Calculated properties

We ran rev-vdW-DF2 on r²SCAN+rVV10 geometries on single C atom on free-standing 1L h-BN with a one-ring hexavacancy (remark: barely checked against measurements) and found that its BE at the most stable site (vs. gas-phase atom, positive if bound) is 6.36 eV and its relative stability vs an adatom on the pristine sheet at the deepest site (negative = more stable) is -5.21 eV. When the aqueous cleavage of the Ge-Si bond of GeH2(SiH3)-SiH3 (a cluster model of SiGe) by HF with H3O⁺ (3 further explicit waters, etchant at 1 mol/L, its parts already together, dissociative path) is calculated with r²SCAN-D4/SMD//B3LYP-D4 (remark: this method missed its lab check; no saddle was found, so a constrained structure stands in for it), the ΔG(isolated reactants → TS2) at 25 °C (Ge-F formation and 2 H transfers in TS2) is 157.1 kJ/mol. When a near-interfacial H_i defect in the SiO$_{2}$-on-4H-SiC(1$\bar{1}$00) structure (located 1.7 Å inside the amorphous SiO$_{2}$ layer from interface 1, coordinated by 1 O at charge +1 and by 1 O at charge -1, Fermi level set to the 4H-SiC VBM, chemical potential from the H$_{2}$ molecule) is calculated with HSE06 (remark: one site in one model; not checked against measurements), the ΔH$_{f}$ (q = +1) is -0.97 eV. When a Li$_{\mathrm{i}}$-Mg$_{\mathrm{Hf}}$ pair in monoclinic hafnium dioxide (charge 0, spin 1/2, about C1 symmetry, nucleus: O with 1 Li at 2.18 Å, 2 Hf at 2.18 to 2.25 Å and 1 Mg at 2.26 Å, with the most spin) is calculated with PBEsol on HSE06 geometries (remark: this charge is never the stable one), the ¹⁷O isotropic hyperfine coupling constant is -19.3 MHz, the ¹⁷O dipolar hyperfine coupling T (A∥ = a$_{iso}$ + 2T) is -78.2 MHz, the ¹⁷O C$_{Q}$ is -8.55 MHz and the integrated spin magnetization in the atom's Voronoi volume is 0.533 electrons. We ran r²SCAN on an O atom (bonded to 3 In; to 4 In without the defect; 2.84 Å from the defect) at an O vacancy with one H 3.9 Å away (charge +1; as H on metal; the missing O was bonded to 1 In and 3 Zn; the metals nearest to the vacant site are Zn at 2.0 Å, Zn at 2.1 Å, Zn at 2.4 Å, In at 2.5 Å and In at 3.0 Å) in amorphous indium gallium zinc oxide with an atomic ratio of In:Ga:Zn = 3:1:1 (remark: not checked against measurements; a learned potential made the glass; without the cell's charged background, about 0.2 eV higher per unit of positive charge; with the core hole its sign may differ) and found that its initial-state contribution to the O 1s binding energy shift from the average over O atoms in the defect-free film is -0.06 eV and its O 1s binding energy shift in the initial-state approximation, relative to the same atom without the defect is -0.24 eV. We ran r²SCAN on HSE06 geometries on a S$_{\mathrm{C}}$ center in cubic carbon (space group Fd$\bar{3}$m) (charge -1, spin 1/2, about C2v symmetry, nucleus: C with 3 C at 1.44 to 1.54 Å and 1 S at 1.71 Å, 1.71 Å from the atom with the most spin, mean of 2 alike) (remark: probably depends on the cell's size) and found that its integrated spin magnetization in the atom's Voronoi volume is 0.024 electrons. When aqueous-phase Si–As bond cleavage of SiF$_{3}$–AsH$_{2}$ by the OH⁻ anion (cluster model of Si doped with As) (with 3 extra explicit water molecules and 1 M etchant, via an associative route) is calculated with LC-ωPBE-D3(BJ)/SMD//B3LYP-D4 (remark: this method missed its lab check), the Gibbs free energy of activation ΔG‡ at 25 °C for the greatest climb from the reactants or any previously reached minimum is 54.8 kJ/mol and the log10 k (Eyring, per bond, k in s⁻¹, 25 °C, 1 M etchant) is 3.2. When the reaction Hf* + 4 F* + 2 CF3COOH(g) → Hf vacancy + HfF2(CF3COO)2(g) + 2 HF(g) at a top Hf atom (originally bonded to 6 F; already out on the surface, 6.3 Å from its lattice site) on fluorinated m-HfO$_{2}$($\bar{1}$11) with 18.3 F/nm² (1.31 nm² cell of a rebuilt version of the surface) is calculated with ωB97M-V//r²SCAN+rVV10 (remark: r2SCAN+rVV10 missed its lab check on which materials etch; the surface has many rebuilt forms, and lower ones may exist; the surface is metastable, as it has a lower form), the overall ΔE per removed atom is 2.90 eV. We ran CCSD(T)//ωB97X-D3(BJ) on the gas-phase ion-pair formation e⁻ + LaH(iPr)2 → LaH(iPr)⁺ + iPr⁻ + e⁻ (remark: not checked against measurements) and found that its thermochemical threshold E$_{th}$(0 K) is 7.73 eV. When a Te$_{\mathrm{P}}$-Si$_{\mathrm{Ga}}$ pair in zinc-blende gallium(III) phosphide (space group F$\bar{4}$3m) (charge state 0, C_3v symmetry) is calculated with HSE06 at r²SCAN's lattice, the average distance between the defect Si and its 3 neighbouring P atoms in a supercell of 64 lattice sites sampled at a single k-point is 2.298 Å. We ran optB86b-vdW on r²SCAN geometries on Li diffusing by the vacancy mechanism in orthorhombic dinickel silicide (space group Pnma) (substitutional on the Ni site, paired with a Ni vacancy, b < a < c setting) (remark: the same calculation in r2SCAN missed its lab check) and found that its activation energy of diffusion at a fixed vacancy concentration is 1.20 eV. We ran optB88-vdW//rev-vdW-DF2 on the reaction Ir(EtCp)(cod)* → Ir(cyclo[CCH2CH2CHCHCH2CH2CH])(EtCp)* + H* on Ir(211) precovered with 7.7 CO per nm² (1.82 nm² cell, cod: 1,5-cyclooctadiene) (remark: the same calculation in rev-vdW-DF2 missed its lab check on clean surfaces' barriers; the barrier may be too high, as the path starts above the reactants' lowest state; the clean surface was searched harder than the layer; it binds differently on the clean surface) and found that its difference in gas-referenced transition-state energy between the covered and clean surfaces (covered − clean) is 3.59 eV. When Na on In's site in zinc-blende InP (space group F-43m) (charge -1, spin 1/2, about C3v symmetry, nucleus: Na with 4 P at 2.66 to 2.79 Å, part of the defect, 2.79 Å from the atom with the most spin) is calculated with HSE06 (remark: the isotropic part lacks core polarization), the ²³Na HFC principal value A$_{i}$ (smallest in magnitude) is -5.06 MHz, the intermediate-magnitude principal value of the ²³Na hyperfine tensor is -5.06 MHz and the A(²³Na) principal component of largest magnitude is 15.6 MHz. We ran B2GP-PLYP-D3(BJ)//ωB97X-D3(BJ) on the gas-phase dissociative electron attachment e⁻ + YPhCl2 → YPhCl + Cl⁻ (remark: not checked against measurements) and found that its thermochemical threshold E$_{th}$(0 K) is 1.83 eV. When a Ga atom (bonded to 4 O at 1.83 to 1.90 Å) in amorphous Ga-Zn mixed oxide with a molar Ga-to-Zn ratio of 1:1 (defect-free quenched configuration #8) is calculated with HSE06 on r²SCAN geometries (remark: such values missed their lab check; a learned potential made the glass; the sign means little, as η is near 1), the quadrupole interaction constant C_Q of the ⁷¹Ga nucleus is 14.0 MHz. We ran BEEF-vdW on rev-vdW-DF2 geometries on an ordered monolayer of the phosphonic acid C4H11O3P (R-PO(OH)2 → RPO3H* + ½ H2, R = butyl) on uncoated beta-Mo$_{2}$N(001) (packing density 3.69 molecules/nm², 2 per supercell) (remark: not checked against measurements; r2SCAN+rVV10's magnetism here may be an artefact; the uncoated surface has a lower, rebuilt form; protons moved, so the layer isn't quite the equation's product) and found that its energy change per molecule on reaction of the gas with the uncoated surface (negative if energy is released) is -2.91 eV. We ran PBEsol on r²SCAN geometries on Cr diffusing by the vacancy mechanism in cubic hafnium monocarbide (space group Fm$\bar{3}$m) (substitutional on the Hf site, paired with a Hf vacancy, chemical potentials limited by the elemental phases or spontaneous vacancy formation, competing compounds neglected) (remark: the same calculation in r2SCAN missed its lab check; a lower path may be missing; diffusion in real samples may be far faster) and found that its Q with thermal equilibrium vacancies (Hf-rich limit) is 11.98 eV and its Q with thermal equilibrium vacancies (C-rich limit) is 10.77 eV. When a surface N atom (bonded to 3 Ga, and to Al of the adsorbate; level with the adsorbate-free surface's top heavy atom) beside intact adsorbed AlMe2Cl on bare GaN(10-10) (coverage 1.01 per nm²) is calculated with r²SCAN ΔSCF on r²SCAN+rVV10 geometries (remark: its lab check passed, but had no case like this; at best metastable, as a reacted form is lower), the N 1s binding energy (referenced to the vacuum level of the adsorbate-free surface, calibrated to one measured line) is 401.60 eV, the N 1s binding energy shift relative to the substrate peak is -0.19 eV, the N 1s initial-state shift vs. the substrate line is -0.50 eV and the final-state (screening) contribution to the N 1s binding energy shift from the substrate line is 0.31 eV. We ran PBEsol + Kubo-Greenwood on a-Mo$_{30}$Si$_{45}$C$_{25}$ (liquid-quenched, without atomic vibrations) (remark: the same calculation in r2SCAN missed its lab check on glasses; the true value may be far higher, owing to localization; glasses richer in Si come out far too low; some light atoms bonded to each other; a learned potential made the glass) and found that its residual resistivity is 288 micro-ohm cm. We ran r²SCAN+rVV10 on an Al atom (bonded to 2 C and Cl, and to O of the surface) of intact adsorbed AlEt2Cl on hydroxylated α-cristobalite SiO$_{2}$(101) (single silanols, 4.9 OH/nm²) (adsorbed at a surface density of 0.61 × 10¹⁴ per cm²) and found that its min. Al-C bond distance is 1.95 Å, its maximum bond distance r$_{max}$(Al–C) is 1.97 Å, its d(Al–Cl) is 2.22 Å, its adsorbate–surface Al–O bond length is 1.94 Å and its height along the surface normal, measured from the adsorbate-free slab's topmost heavy atom is 1.8 Å. When the aqueous cleavage of the Zn-O bond of Zn(OH)(H2O)2-OZn(OH)(H2O)2 (a cluster model of an oxide of In, Ga, Zn or Sn, such as IGZO or ITO) by HO2⁻ (keeping its O-O bond) (explicit solvation by 3 further H2O, 1 mol dm⁻³ etchant, mechanism in which the metal first coordinates the new ligand) is calculated with ωB97M-V/C-PCM//B3LYP-D4 (remark: this method missed its lab check; in ωB97M-V/SMD it lies below a neighboring minimum, so is no barrier from that side; includes the metal's uptake of water; the metal may hold too few waters; forms with a further bridge, which can be much lower, were left out), the G$_{rel}$ of the Zn–O bond-forming, H-transfer transition state TS1 (25 °C, zero at separated reactants) is -47.0 kJ/mol. When a Mg$_{\mathrm{B}}$ center in zinc-blende boron nitride (spin-1/2 defect with charge 0 in a roughly C_3v configuration) is calculated with PBEsol on HSE06 geometries, the total spin population on the B atoms is 0.04 electrons, the total spin population on the Mg atoms is 0.02 electrons and the total spin population on the N atoms is 0.94 electrons. When a Ga atom (bonded to 5 O; to 6 O without the defect; 2.39 Å from the defect) at an O vacancy with one H 2.3 Å away (charge -1; as H on metal; the missing O was bonded to 2 In and 2 Ga; the metals nearest to the vacant site are In at 1.8 Å, Ga at 2.2 Å, In at 2.4 Å, Ga at 2.4 Å and In at 2.8 Å) in amorphous In-Ga-Zn oxide (In:Ga:Zn = 3:2:1) is calculated with LAK on r²SCAN geometries (remark: such values missed their lab check; a learned potential made the glass; metals trap two of the electrons, and in HSE06 such forms are almost never as stable as charge +1), the quadrupole interaction constant C_Q of the ⁷¹Ga nucleus is -7.1 MHz. When one impact of a neutral 75 eV Ar atom on pristine Mo(110) (θ$_{i}$ = 0° from the normal, aim point 0.1 Å off the topmost Mo, impact parameter b = 0.10 Å (top Mo) and 1.47 Å (Mo, 2.1 Å deep), T$_{slab}$ = 0 K) is calculated with r²SCAN molecular dynamics (remark: not checked against measurements; a longer run might end differently; not converged with the k-mesh; one trajectory, not a mean), the number of original slab bonds still broken between the remaining atoms after relaxation is 16 and the N$_{new}$, new bonds in the slab between remaining atoms after relaxing is 10.